{"compound": "Sc3Ni2Hg", "space_group": "#123", "system": "at the lattice parameters of Sc3Ni2Zn", "method": "hybrid DFT (HSE06)", "calculated bandgap [eV]": 0.00}